DFT results

1. Ca3La3Pt4 in R-3: r²SCAN+rVV10, quasi-harmonic to first order r²SCAN orientation-averaged coefficient of linear thermal expansion at 300 K 12.1 ppm/°C, r²SCAN mean coefficient of linear thermal expansion (CLTE) between 300 and 1000 K 12.4 ppm/°C, average Grüneisen parameter at 300 K (r2SCAN) 1.37, constant-volume thermal pressure coefficient at 300 K from the r2SCAN functional 2.15 MPa/K
2. YWB4 in Pbam: r²SCAN, quasi-harmonic to first order r²SCAN orientation-averaged coefficient of linear thermal expansion at 300 K 5.1 ppm/°C, r²SCAN mean coefficient of linear thermal expansion (CLTE) between 300 and 1000 K 6.7 ppm/°C, average Grüneisen parameter at 300 K (r2SCAN) 1.33, constant-volume thermal pressure coefficient at 300 K from the r2SCAN functional 3.40 MPa/K
3. HfMoGe in Pnma: r²SCAN, quasi-harmonic to first order r²SCAN orientation-averaged coefficient of linear thermal expansion at 300 K 7.0 ppm/°C, r²SCAN mean coefficient of linear thermal expansion (CLTE) between 300 and 1000 K 7.4 ppm/°C, average Grüneisen parameter at 300 K (r2SCAN) 1.70, constant-volume thermal pressure coefficient at 300 K from the r2SCAN functional 3.89 MPa/K
4. β-MoB in Cmcm: r²SCAN, quasi-harmonic to first order r²SCAN orientation-averaged coefficient of linear thermal expansion at 300 K 5.5 ppm/°C, r²SCAN mean coefficient of linear thermal expansion (CLTE) between 300 and 1000 K 6.8 ppm/°C, average Grüneisen parameter at 300 K (r2SCAN) 1.75, constant-volume thermal pressure coefficient at 300 K from the r2SCAN functional 5.24 MPa/K
5. Sc2TeSe in R3m: r²SCAN, quasi-harmonic to first order r²SCAN orientation-averaged coefficient of linear thermal expansion at 300 K 13.2 ppm/°C, r²SCAN mean coefficient of linear thermal expansion (CLTE) between 300 and 1000 K 14.0 ppm/°C, average Grüneisen parameter at 300 K (r2SCAN) 1.74, constant-volume thermal pressure coefficient at 300 K from the r2SCAN functional 3.01 MPa/K
6. PbMg7Sc16O32 in P-43m: r²SCAN, quasi-harmonic to first order r²SCAN orientation-averaged coefficient of linear thermal expansion at 300 K 6.9 ppm/°C, r²SCAN mean coefficient of linear thermal expansion (CLTE) between 300 and 1000 K 8.5 ppm/°C, average Grüneisen parameter at 300 K (r2SCAN) 1.19, constant-volume thermal pressure coefficient at 300 K from the r2SCAN functional 3.07 MPa/K
7. MnCo in Pm-3m: r²SCAN, quasi-harmonic to first order r²SCAN orientation-averaged coefficient of linear thermal expansion at 300 K 9.0 ppm/°C, r²SCAN mean coefficient of linear thermal expansion (CLTE) between 300 and 1000 K 9.9 ppm/°C, average Grüneisen parameter at 300 K (r2SCAN) 1.62, constant-volume thermal pressure coefficient at 300 K from the r2SCAN functional 5.34 MPa/K
8. LaB2C in R-3m: r²SCAN, quasi-harmonic to first order r²SCAN orientation-averaged coefficient of linear thermal expansion at 300 K 6.8 ppm/°C, r²SCAN mean coefficient of linear thermal expansion (CLTE) between 300 and 1000 K 8.4 ppm/°C, average Grüneisen parameter at 300 K (r2SCAN) 1.30, constant-volume thermal pressure coefficient at 300 K from the r2SCAN functional 2.81 MPa/K
9. Zr2TiC3 in P-3m1: r²SCAN, quasi-harmonic to first order r²SCAN orientation-averaged coefficient of linear thermal expansion at 300 K 6.3 ppm/°C, r²SCAN mean coefficient of linear thermal expansion (CLTE) between 300 and 1000 K 7.5 ppm/°C, average Grüneisen parameter at 300 K (r2SCAN) 1.72, constant-volume thermal pressure coefficient at 300 K from the r2SCAN functional 4.37 MPa/K
10. Hf2AsTe2 in R-3m: r²SCAN+rVV10, quasi-harmonic to first order r²SCAN orientation-averaged coefficient of linear thermal expansion at 300 K 10.2 ppm/°C, r²SCAN mean coefficient of linear thermal expansion (CLTE) between 300 and 1000 K 10.5 ppm/°C, average Grüneisen parameter at 300 K (r2SCAN) 0.72, constant-volume thermal pressure coefficient at 300 K from the r2SCAN functional 1.12 MPa/K, α_a (300 K, r2SCAN) 10.2 ppm/°C, axial thermal expansivity along b at T = 300 K from r²SCAN 10.2 ppm/°C
11. La3In5O12 in Ia-3d: r²SCAN, quasi-harmonic to first order r²SCAN orientation-averaged coefficient of linear thermal expansion at 300 K 7.6 ppm/°C, r²SCAN mean coefficient of linear thermal expansion (CLTE) between 300 and 1000 K 8.7 ppm/°C, average Grüneisen parameter at 300 K (r2SCAN) 1.29, constant-volume thermal pressure coefficient at 300 K from the r2SCAN functional 2.93 MPa/K